{"formula": "cesium yttrium selenide (CsYSe2)", "sg": "R-3m", "xc": "HSE06", "calculated electronic band gap [eV]": 2.7}